Calculated properties

crystal  symmetry  case  functional  mean linear thermal expansion from 300 K to 1600 K in dynamics under a universal potential [10⁻⁶/K]
Al8CO4N4  P1  temperature: 1600  PET-MAD, by classical dynamics  6.4
ZrPbO4  P2/c  temperature: 1600  PET-MAD, by classical dynamics  5.0